{"formula": "Bi2Si4O11", "sg": "P4_2/m", "xc": "HSE", "computed Eg [eV]": 5.62}
{"formula": "Mg4NbRh4Ga", "sg": "Amm2", "case": "(001) surface", "xc": "RPA, on RPBE's structures", "CO adsorption energy (RPA) [eV]": -0.29}
{"formula": "VCu3O4", "sg": "I-42m", "xc": "r²SCAN", "remark": "no self-trapped carrier was found", "electron self-trapping energy [eV]": 0.00}
{"formula": "Mo3Sb", "sg": "P4/nmm", "xc": "r²SCAN", "volume [Å^3/atom]": 18.5}
{"formula": "AgHF2", "sg": "P-6m2", "xc": "HSE", "computed Eg [eV]": 3.52}
{"formula": "KMgAs", "sg": "P4/nmm", "xc": "r2SCAN+rVV10", "elastic shear modulus [GPa]": 20, "modulus of elasticity [GPa]": 51}
{"formula": "Sn6HgCa21Te28 (0001)", "sg": "R-3", "xc": "r²SCAN", "remark": "may be polar", "γ_surf [J/m2]": 0.76}
{"formula": "Ni2MgO3", "sg": "P4/mmm", "xc": "r2SCAN+U", "volume [Å^3/atom]": 9.2}
{"formula": "HfRbAsSe", "sg": "P4/nmm", "xc": "r²SCAN", "net spin moment [μ_B/atom]": 0.00}
{"formula": "sulvanite-type VCu3Te4 (1 0 0)", "xc": "r²SCAN", "γ_surf [J/m2]": 0.43}
{"formula": "In2MgSe4", "sg": "I-4", "xc": "HSE", "volume [Å^3/atom]": 29.0}
{"formula": "Al13Cu2Ni12Ge2", "sg": "P-3m1", "xc": "r²SCAN", "net spin moment [μ_B/atom]": 0.00}